{"formula": "MgZnO2", "sg": "Pmc21", "case": "interstitial F, an ordered alloy", "xc": "r²SCAN", "remark": "a lower state may be missing", "number of unpaired electrons (q = 0)": 1, "number of unpaired electrons (q = -1)": 0.0}
{"formula": "In2O3 (Ia-3) doped with antimony to 9.5×10²⁰ cm⁻³ (3.12% of the indium sites)", "case": "periodic supercell, dopant charge state q = 0, site next to 6 O, undoped r2SCAN cell parameters, site point group -3, SOC not included", "xc": "TASK on r²SCAN geometries", "remark": "not checked against measurements; another form is close in energy, and other methods may prefer it; the Fermi level is uncertain", "Fermi level relative to the conduction band minimum [eV]": 1.586}
{"formula": "the aqueous cleavage of the Si-N bond of Si(CH3)(NH2)2-NHSiH3 (a cluster model of SiCN) by H2PO4⁻", "case": "3 further explicit waters, etchant at 1 mol/L, associative path", "xc": "ωB97M-V/SMD//B3LYP-D4", "remark": "this method missed its lab check", "electronic energy of the post-reactive complex measured from the reactants at infinite separation [kJ mol⁻¹]": -127.2}
{"formula": "glassy In2O3", "case": "In atom (bonded to 4 O; 3.60 Å from the defect) at an O vacancy (charge 0; the missing O was bonded to 4 In; nearest metals In at 1.9 Å, In at 2.0 Å, In at 2.4 Å, In at 2.5 Å and In at 3.6 Å)", "xc": "r²SCAN", "remark": "such values missed their lab check, which had only other elements; a learned potential made the glass; it may ionize in a larger cell", "C_Q(¹¹⁵In) [MHz]": 264, "asymmetry parameter of the nuclear quadrupole interaction": 0.80}
{"formula": "tetragonal ordered In0.5Al0.5P", "sg": "P-4m2", "case": "Na incorporated on the In sublattice, chemical potentials referenced to the elemental phases", "xc": "HSE06", "remark": "not converged with the cell's size; not checked against measurements", "defect formation energy at the valence band maximum (q = +1) [eV]": 2.50}
{"formula": "4H-silicon carbide", "case": "Ta incorporated on the C sublattice, polytype 4H, site C(k), defect charge +3, Ta off-site after relaxation, similar to interstitial + adjacent vacancy, free-carrier scattering excluded, 1E20 defects/cm3", "xc": "r²SCAN + T-matrix and Boltzmann transport", "remark": "this method missed its lab check on dopants that give free carriers; the defect's scattering is probably a little low", "mean phonon scattering rate at 2 THz due solely to defect-induced IFC changes [ns⁻¹]": 0.53, "mean phonon scattering rate at 3 THz due solely to defect-induced IFC changes [ns⁻¹]": 3.2, "mean phonon scattering rate at 4 THz due solely to defect-induced IFC changes [ns⁻¹]": 15, "mean phonon scattering rate at 6 THz due solely to defect-induced IFC changes [ns⁻¹]": 300, "mean phonon scattering rate at 8 THz due solely to defect-induced IFC changes [ns⁻¹]": 200, "mean phonon scattering rate at 12 THz due solely to defect-induced IFC changes [ns⁻¹]": 230}
{"formula": "ordered Hf0.5Zr0.5O2", "sg": "Pc", "case": "pair made of La incorporated on the Zr sublattice and Ta incorporated on the Hf sublattice, polar orthorhombic phase, Hf and Zr in alternate (001) planes, charge -1, spin 1/2, about C1 symmetry, nucleus: Ta with 7 O at 1.93 to 2.30 Å, part of the defect and with the most spin", "xc": "HSE06", "remark": "transition-metal guests' couplings missed their lab check; the orbital term is left out, and may be large; the isotropic part lacks core polarization; in a test radical the isotropic part was over 25% off the all-electron value", "axial component b of the ¹⁸¹Ta hyperfine tensor (A∥ = A_iso + 2b) [MHz]": -73.6}
{"formula": "diffusion of Ta along the Σ11 (113)[1-10] symmetric tilt GB in fcc Ir", "xc": "PBEsol", "remark": "the same calculation in r2SCAN missed its lab check", "energy penalty for substitutional occupancy by Ta relative to its most stable state there [eV]": 0.00, "relative energy of the substitutional Ta–vacancy pair on Ir sites, referenced to the most stable Ta state there [eV]": 1.51}
{"formula": "Si dangling bond (backed by two O and one Si) with added F near the interface of SiO2 on Si(001) (model 2)", "case": "in the amorphous SiO2, 0.9 Å away from interface 1", "xc": "HISS", "remark": "one site in one model; the defect moves or rebonds away from this site; the site was built around H, so may be tight; a lower structure may be missing; not checked against measurements", "defect passivation energy with chemical potentials set by F2 molecules (Fermi energy at Si midgap, negative if exothermic) [eV]": -4.65, "HF passivation energy E_pass with 1/2 H2 evolved (EF = Ev + Eg/2 of Si, exothermic if negative) [eV]": -1.61}
{"formula": "surface reaction CH3NH_ads → CH3_ads + NH_ads at the Al/Ru-terminated (110) surface of RuAl", "xc": "harmonic transition-state theory on optB88-vdW//rev-vdW-DF2", "remark": "the same calculation in rev-vdW-DF2 missed its lab check on barriers", "base-10 logarithm of the forward reaction rate constant in s⁻¹ at 200 °C": 0.0, "base-10 logarithm of the forward reaction rate constant in s⁻¹ at 300 °C": 2.3, "base-10 logarithm of the forward reaction rate constant in s⁻¹ at 400 °C": 4.0, "log10 of the reverse rate coefficient in s⁻¹ per surface site at 300 °C, for unit coverages of the reacting species": -3.3}
{"formula": "pristine Mo(100) after an uptake of 7.6 N atoms nm⁻²", "case": "recoil ejection of Mo from the surface, outward normal kick, Mo site with 9 Mo-Mo and 4 Mo-N bonds to the surface, 0.35 Å down from the uppermost atom, 0.79 nm² surface cell at 0 K", "xc": "RPBE on r²SCAN geometries", "remark": "the same calculation in r2SCAN missed its lab check on differences between elements' cohesive energies", "unrelaxed removal energy of neutral Mo (all atoms fixed) [eV]": 7.12}
{"formula": "the reaction ScCp3* + H* → ScCp2* + CpH* on Sc/Si-terminated ScSi(010) (axes c < a < b)", "xc": "rev-vdW-DF2", "remark": "this method missed its lab check; an adsorbate's ring lies on the surface, and has nearly left its metal; the barrier may be far too high, as the path may not begin at the reactant's lowest pose; only an estimate, as no saddle converged", "E_act vs. separately adsorbed reactants [eV]": 0.88}
{"formula": "a-GaZnO (Ga:Zn = 1:5)", "case": "Zn atom (bonded to 4 O; 3.17 Å from the defect) at an O vacancy holding one H (charge -1; as H on metal; the missing O was bonded to 2 Ga and 1 Zn; nearest metals Ga at 1.4 Å, Ga at 1.6 Å, Zn at 1.7 Å, Zn at 3.2 Å and Zn at 3.3 Å)", "xc": "HSE06 on r²SCAN geometries", "remark": "such values missed their lab check; a learned potential made the glass; it may ionize in a larger cell; metals trap two of the electrons, and in HSE06 such forms are almost never as stable as charge +1", "⁶⁷Zn quadrupolar coupling constant C_Q [MHz]": 16.3}
{"formula": "low-density a-InGaZnO4 (ρ = 5.24 g/cm³)", "case": "In atom (neighbours O at 2.13, 2.15, 2.16 and 2.32 Å; H at 1.75 Å; nearest metal Ga at 3.00 Å; 1.75 Å from the defect) at an O vacancy holding one H (charge -1; as H on metal; the missing O was bonded to 1 In, 1 Ga and 1 Zn; nearest metals Ga at 1.5 Å, Zn at 1.7 Å, In at 2.3 Å, Zn at 3.0 Å and Zn at 3.3 Å)", "xc": "r²SCAN", "remark": "not checked against measurements; a learned potential made the glass; it may ionize in a larger cell; metals trap two of the electrons, and in HSE06 such forms are almost never as stable as charge +1; without the cell's charged background, about 0.2 eV higher per unit of positive charge; with the core hole its sign may differ", "In 1s binding energy shift in the initial-state approximation, relative to the In mean in the pristine film [eV]": -0.27, "initial-state In 1s core-level binding energy shift relative to the same atom in the defect-free structure [eV]": -0.13}
{"formula": "CoCl2 (10-14)", "case": "ligand transfer Cl* + H(Me2amd) → Me2amd* + HCl (Me2amd = N,N'-dimethylacetamidinate), which hands Me2amd to a top Co atom (originally bonded to 5 Cl), simulation cell with a 1.49 nm² cross-section parallel to the surface", "xc": "rev-vdW-DF2//r²SCAN+rVV10", "remark": "r2SCAN+rVV10 missed its lab check on barriers; a lower path may exist; the product has a lower form; the saddle may be that of another motion", "Ea,overall (largest rise from any state to a later one, incl. desorption) [eV]": 1.98}
{"formula": "magnesium oxide (MgO)", "case": "Re incorporated on the Mg sublattice, total magnetization (μB): 1 for q = +4, 2 for q = +3", "xc": "HISS", "remark": "an unsure charge correction; such values missed their lab check", "luminescence band width at 0 K for capture of an electron by the defect with charge +4 [eV]": 0.76}
{"formula": "H_i near the o-Hf0.5Zr0.5O2(100)/a-Al2O3 interface", "case": "1.4 Å into the orthorhombic Hf0.5Zr0.5O2 from interface 1, bonded to 1 O + 1 Zr at charge +1, bonded to 2 Hf + 1 Zr at charge -2", "xc": "TASK", "remark": "one site in one model; the same calculation in HSE06 missed its lab check", "trap energy above the o-Hf0.5Zr0.5O2 valence band maximum, +1/-1 transition [eV]": 3.40}
{"formula": "surface-bound CH3CH2C on aluminum-terminated Ni2Al3(10-11)", "xc": "r²SCAN+rVV10//rev-vdW-DF2", "remark": "the same calculation in rev-vdW-DF2 missed its lab check", "energy of formation from CH4(g) and H2(g) [eV]": 1.61}
{"formula": "hydroxylated alpha-Al2O3 (0001) carrying 15.3 × 10¹⁴ bridging OH/cm²", "case": "band of the Al-O stretch of OH bonded to two Al and Mo (mixed with the bend of OH bonded to two Al and Mo; antisymmetric Mo-O stretch of O bonded to two Al and Mo; one mode per cell) at the reacting site before the step O-H* + (O)2MoF4* → (O)3MoF3* + HF (earlier: MoF6 binds at O-H and loses F as HF, then the grafted group loses F as HF to another O-H), cell covering 1.4 square nanometres", "xc": "rev-vdW-DF2", "mean length of the bonds involved in the stretch [Å]": 1.847}
{"formula": "Sn(NMe2)4 adsorbed on bare In0.5Ga0.5As(110)", "case": "coverage 0.51 per nm², intact", "xc": "rev-vdW-DF2//r²SCAN+rVV10", "remark": "the same calculation in r2SCAN+rVV10 missed its lab check; partly dissociated, with a bond stretched by over 18%; the alloy is an ordered stand-in", "E_ads (negative for stable adsorption) [eV]": -1.83}
{"formula": "In-Ga-Zn oxide (amorphous, 2:1:3 metal atomic ratio)", "case": "O atom (bonded to 2 Ga and 1 Zn at 1.82 to 2.09 Å), no defects, quench #7", "xc": "r²SCAN with semicore states", "remark": "such values missed their lab check; a learned potential made the glass", "¹⁷O quadrupolar coupling constant C_Q [MHz]": 5.50}
{"formula": "electron-impact dissociative attachment of MgH(NiPr2) gas forming Mg(NiPr2) and H⁻", "xc": "ωB97M-V//ωB97X-D3(BJ)", "remark": "not checked against measurements", "thermodynamic energy threshold E_thr at 0 K [eV]": 2.39}
{"formula": "M-phase (P21/c) ZrO2 (-111) film with 6 layers of metal ions and vacuum on both sides", "case": "clean surfaces, 2 Sc substituting for Zr and 1 O vacancy per 44 Å² cell, dopants in the central layers", "xc": "PBEsol on r²SCAN+rVV10 geometries", "remark": "not checked against measurements", "ΔE_sol for host + bixbyite Sc2O3 → Sc-doped host + monoclinic ZrO2 [eV per Sc]": 0.716, "absolute change in vacuum-level offset upon doping [eV]": 0.11}
{"formula": "α-quartz silica", "case": "pair made of Mg incorporated on the Si sublattice and an O-site vacancy, spin state with total moment 0 μB for defect charge 0 and 1 μB for defect charge -1, metastable form of the defect at charge -1", "xc": "DD-r²SCAN", "remark": "one vibration describes it poorly; from an extrapolated curve; such barriers missed their lab check, and real ones can be far lower", "classical electron capture barrier at charge 0 from the configuration coordinate diagram [eV]": 0.10, "ΔEb for e⁻ capture (Marcus), initial charge state 0 [eV]": 0.01}
{"formula": "Al2SbAs", "sg": "P-4m2", "case": "interstitial Ag, an ordered alloy", "xc": "HSE06", "remark": "a lower state may be missing; this method missed its lab check", "highest stable charge state [e]": 1, "q_min (lowest stable charge state) [e]": 0.00}
{"formula": "otherwise hydrogen-covered silicon (110) face", "case": "those unreacted Si-H bonds that were held in place (9 per cell) around the step SbH3(g) → SbH2* + H* (at two bonded surface atoms (bare Si and bare Si)), cell covering 1.3 square nanometres", "xc": "finite-field PBEsol", "remark": "not checked against measurements; the product may have lower forms; each bond is taken as a local mode", "total integrated IR intensity of their stretching bands after the step (out-of-plane polarization) [km/mol]": 50}
{"formula": "a free-standing (0001) film of 7 cation layers cut from wurtzite (P63mc) AlN", "case": "2×2 cell, with 3 × (OH⁻ added on the positive face and H⁺ added on the negative face), doped with 1 In for Al per 33 Å² cell, dopants in the outermost cation layer at the polarization's negative face", "xc": "one-shot HSE06 on r²SCAN+rVV10 orbitals and geometries", "remark": "the same calculation in r2SCAN+rVV10 missed its lab check", "ΔE_seg(In) relative to the middle of the film, < 0 if favorable [eV per In]": -0.089}
{"formula": "the aqueous cleavage of the Si-N bond of SiF3-N(SiH3)2 (a cluster model of silicon nitride) by acetic acid", "case": "3 further explicit waters, etchant at 1 mol/L, associative path", "xc": "ωB97M-V/C-PCM//B3LYP-D4", "remark": "this method missed its lab check; in ωB97M-V/SMD it lies below a neighboring minimum, so is no barrier from that side", "Gibbs free energy of the second transition state (H transfer) relative to the separated reactants at 25 °C [kJ mol⁻¹]": 20.0}
{"formula": "perovskite CaTiO3 with 1 Na for Ca and 1 F for O in 8 formula units", "case": "lowest arrangement found, stress-free, space group Pm", "xc": "r²SCAN+rVV10", "remark": "not checked against measurements", "max. O displacement from ideal site [Å]": 0.56, "max. F displacement from ideal site [Å]": 0.50}
{"formula": "bare wurtzite ZnO(10-10)", "case": "ordered monolayer of the alcohol C4H10O (R-OH → RO* + H*, R = butyl, H* on a surface anion), 2.98 molecules per nm², 1 per cell", "xc": "rev-vdW-DF2", "remark": "this kind of calculation missed its lab check", "monolayer height, measured from the uncoated surface's highest atom to the molecules' highest atom with H omitted [Å]": 3.4}
{"formula": "cubic yttrium oxide", "sg": "Ia-3", "case": "pair made of Al incorporated on the Y sublattice and Ca incorporated on the Y sublattice, charge 0, spin 1/2, on the Y site with 6 O at a mean 2.28 Å and the Y site with 6 O at a mean 2.28 Å, about C1 symmetry, nucleus: O with 1 Al at 1.88 Å and 3 Y at 2.40 to 2.59 Å, 2.72 Å from the atom with the most spin", "xc": "HSE06", "remark": "a lower, rearranged state exists", "integrated p spin density inside the atomic PAW sphere [electrons]": 0.086}
{"formula": "the first transition state in the aqueous cleavage of the Si-O bond of SiH2(SiH3)-OH (a cluster model of silicon) by F⁻", "case": "3 further explicit waters, etchant at 1 mol/L, associative path; at this point: Si-F forms", "xc": "ωB97M-V/SMD//B3LYP-D4", "Wiberg bond index of the Si–O bond to the leaving group": 0.70, "net atomic charge of the silicon centre from intrinsic atomic orbitals [e]": 0.89, "IAO-derived partial atomic charge on the O being displaced [e]": -0.89, "Wiberg index of the developing Si···F bond": 0.16}